DFT results

| compound | symmetry | system | functional | result |
|---|---|---|---|---|
| zinc-blende GeSi | F-43m | As on Si's site | HSE06 | closest arsenic–germanium distance, charge state 0 2.49 angstrom; distance of the As atom from the lattice site, charge 0 0.02 angstrom |
| diamond-cubic Ge | Fd-3m | interstitial As | r2SCAN | closest arsenic–germanium distance, charge state +1 2.42 angstrom; closest arsenic–germanium distance, charge state 0 2.34 angstrom; closest arsenic–germanium distance, charge state -1 2.28 angstrom |